DFT results

Crystal  Case  Functional  Remark  Result
pristine anatase TiO2(101)  surface O atom (bonded to 2 Ti, and to Ga of the adsorbate; level with the adsorbate-free surface's top heavy atom) beside intact adsorbed GaEt3, coverage 0.86 per nm²  r2SCAN ΔSCF on r2SCAN+rVV10 geometries  its lab check passed, but had no case like this  O 1s binding energy (referenced to the vacuum level of the adsorbate-free surface, calibrated to one measured line) 535.71 eV; O 1s core-level shift with respect to the substrate line 0.13 eV; O 1s core-level shift excluding final-state screening, relative to the same line of the substrate 0.02 eV; O 1s XPS shift due to final-state effects, measured from the substrate's own peak 0.11 eV
hydroxylated hexagonal La2O3(0001) (10.0 OH/nm²)  surface O atom (bonded to H and 2 La; accepting an H bond from O; 0.2 Å above the adsorbate-free surface's top heavy atom) beside intact adsorbed MeOH, coverage 0.83 per nm²  r2SCAN ΔSCF on r2SCAN+rVV10 geometries  its lab check passed, but had no case like this; one of several forms of this termination; the surface is metastable, as it has a lower form; a bond of the surface opens; a little less sure, as it converged slowly  O 1s binding energy (referenced to the vacuum level of the adsorbate-free surface, calibrated to one measured line) 534.89 eV
TiN(111), with a full layer of O in the places of the next N, and H on one O in three  surface O atom (bonded to 3 Ti, and to Ti of the adsorbate; level with the adsorbate-free surface's top heavy atom; one of 3 alike) beside the adsorbed product of the step O-H* + TiCl4 → O-TiCl3* + HCl, coverage 1.08 per nm²  r2SCAN ΔSCF on r2SCAN+rVV10 geometries  its lab check passed, but had no case like this; an idealized termination; the product may have lower forms  O 1s binding energy (referenced to the Fermi level, calibrated to one measured line) 530.58 eV
Cl-terminated Ge(100)-(2×1) (one Cl per dimer atom)  O atom (in O4Ru; bonded to Ru, and to Ge of the surface; one of 2 alike) of reacted RuO4 (inserted into a surface bond), coverage 0.78 per nm²  PBEsol ΔSCF on r2SCAN+rVV10 geometries  its lab check passed, but had no case like this; other products may be lower; less sure, as electrons probably drifted into a level that the hole pulls down  O 1s binding energy (referenced to the vacuum level of the adsorbate-free surface, calibrated to one measured line) 536.12 eV
bare Ta(110)  O atom (bonded to H and C, and to 2 Ta of the surface) of intact adsorbed EtOH, coverage 0.81 per nm²  RPBE ΔSCF on r2SCAN+rVV10 geometries  at best metastable, as a reacted form is lower  O 1s binding energy (referenced to the Fermi level, calibrated to one measured line) 533.72 eV
hydroxylated monoclinic HfO2(-111) surface (2.3 terminal OH/nm², 2.3 bridging OH/nm²)  O atom (in C10H14IrO4; bonded to C and Ir, and to Hf of the surface) of the adsorbed product of the step O-H* + Ir(acac)3 → O-Ir(acac)2* + Hacac, coverage 0.76 per nm²  r2SCAN ΔSCF on r2SCAN+rVV10 geometries  its lab check passed, but had no case like this; the product may have lower forms  O 1s binding energy (referenced to the vacuum level of the adsorbate-free surface, calibrated to one measured line) 537.71 eV; O 1s core-level shift with respect to the substrate line 2.51 eV; O 1s core-level shift excluding final-state screening, relative to the same line of the substrate 2.11 eV; O 1s XPS shift due to final-state effects, measured from the substrate's own peak 0.40 eV
TiN(001)/a-ZrO2/TiN(001) (+5.2 O/nm²)  O atom (bonded to 2 Zr at 1.96 to 2.11 Å with an angle of 120°; 1.4 Å from the defect's centre; 4.3 Å into the amorphous ZrO2 from the electrode's outer plane) at an O vacancy (4.1 Å into the amorphous ZrO2 from the electrode's outer plane) in a stack  r2SCAN ΔSCF  atoms' shifts narrowly missed their lab check; one small model of the interface; includes a wider rearrangement of the stack; atoms move off their sites; a lower structure may be missing; the oxide's binding energies are probably too high  O 1s BE (vs. E_F, calibrated to one measured line) 530.22 eV
Mo(110)/m-HfO2(010)/Mo(110) stack with 5.6 extra O atoms per nm²  O atom (bonded to 1 Hf at 2.10 Å and 3 Mo at 2.11 to 2.29 Å; 2.2 Å from the defect's centre; 1.5 Å into the monoclinic HfO2(010) from the electrode's outer plane) at an O vacancy (1.7 Å into the monoclinic HfO2(010) from the electrode's outer plane) in a stack  LAK ΔSCF on r2SCAN geometries  atoms' shifts narrowly missed their lab check; one small model of the interface; the oxide's binding energies are probably too high  O 1s BE (vs. E_F, calibrated to one measured line) 530.62 eV
fluorinated bixbyite-type Y2O3(111) with 3.1 F atoms/nm² in bridge sites  O atom (in ClMoO2; bonded to Mo, and to Y of the surface) of reacted MoO2Cl2 (split into ClMoO2 (on O and Y) and Cl (on Y)), coverage 0.52 per nm²  HSE06 ΔSCF on r2SCAN+rVV10 geometries  its lab check passed, but had no case like this; other products may be lower; less sure, as electrons probably drifted into a level that the hole pulls down  O 1s binding energy (referenced to the vacuum level of the adsorbate-free surface, calibrated to one measured line) 536.46 eV; O 1s core-level shift with respect to the substrate line 2.54 eV
In2O3(111) (bixbyite, clean surface)  surface O atom (bonded to 2 In, and to O of the adsorbate; 0.2 Å above the adsorbate-free surface's top heavy atom) beside adsorbed atomic O, coverage 0.56 per nm²  HSE06 ΔSCF on r2SCAN+rVV10 geometries  a bond of the surface opens  O 1s binding energy (referenced to the vacuum level of the adsorbate-free surface, calibrated to one measured line) 536.05 eV; O 1s core-level shift with respect to the substrate line 1.15 eV
hydroxylated (1-102)-oriented α-Al2O3 slab with 4.1 singly coordinated and 4.1 bridging OH groups per nm²  surface O atom (bonded to 3 Al, and to Al of the adsorbate; 1.2 Å below the adsorbate-free surface's top heavy atom) beside reacted AlMe3 (split into C2H6Al (on Al and O) and CH3 (on Al)), coverage 0.82 per nm²  r2SCAN ΔSCF on r2SCAN+rVV10 geometries  its lab check passed, but had no case like this; other products may be lower  O 1s binding energy (referenced to the vacuum level of the adsorbate-free surface, calibrated to one measured line) 536.13 eV; O 1s core-level shift with respect to the substrate line 0.31 eV; O 1s core-level shift excluding final-state screening, relative to the same line of the substrate 0.39 eV; O 1s XPS shift due to final-state effects, measured from the substrate's own peak -0.08 eV
bare Ru(0001)  O atom (bonded to C, and to Ru of the surface; accepting an H bond from O) of intact adsorbed 2,2,6,6-tetramethyl-3,5-heptanedione (enol), coverage 0.63 per nm²  RPBE ΔSCF on r2SCAN+rVV10 geometries  its lab check passed, but had no case like this  O 1s binding energy (referenced to the Fermi level, calibrated to one measured line) 530.55 eV
clean monoclinic ZrO2(-111) surface  surface O atom (bonded to 2 Zr, and to C of the adsorbate; 0.1 Å above the adsorbate-free surface's top heavy atom) beside intact adsorbed hexafluorobutadiene, coverage 0.75 per nm²  r2SCAN ΔSCF on r2SCAN+rVV10 geometries  its lab check passed, but had no case like this; at best metastable, as a reacted form is lower  O 1s binding energy (referenced to the vacuum level of the adsorbate-free surface, calibrated to one measured line) 537.12 eV; O 1s core-level shift with respect to the substrate line 1.97 eV; O 1s core-level shift excluding final-state screening, relative to the same line of the substrate 0.79 eV; O 1s XPS shift due to final-state effects, measured from the substrate's own peak 1.18 eV
dimerized (100) surface of Si0.5Ge0.5 with (2×1) periodicity and one chlorine atom adsorbed on each dimer atom  O atom (bonded to 2 Si of the surface; O-surface Si 1.62 to 1.64 Å) of reacted O3 (split into 2 × O (on Si) and O (on Ge and Si)), coverage 0.82 per nm²  r2SCAN ΔSCF on r2SCAN+rVV10 geometries  one random arrangement of the alloy; other products may be lower  O 1s binding energy (referenced to the vacuum level of the adsorbate-free surface, calibrated to one measured line) 537.24 eV
bare w-ZnO(10-10)  surface O atom (bonded to H and 3 Zn; level with the adsorbate-free surface's top heavy atom) beside reacted acetic acid (split into C2H3O2 (on Zn) and H (on O)), coverage 0.75 per nm²  PBEsol ΔSCF on r2SCAN+rVV10 geometries  other products may be lower  O 1s binding energy (referenced to the vacuum level of the adsorbate-free surface, calibrated to one measured line) 537.61 eV; O 1s core-level shift with respect to the substrate line 1.99 eV
Pt(111) slab with a p(2×2) array of O adatoms in threefold fcc positions (¼ monolayer)  surface O atom (bonded to Pt, and to C of the adsorbate; 0.9 Å above the adsorbate-free surface's top heavy atom) beside reacted pyridine (split into C5H4N (on O and Pt) and H (on Pt)), coverage 0.94 per nm²  r2SCAN ΔSCF on r2SCAN+rVV10 geometries  its lab check passed, but had no case like this; other products may be lower  O 1s binding energy (referenced to the Fermi level, calibrated to one measured line) 530.51 eV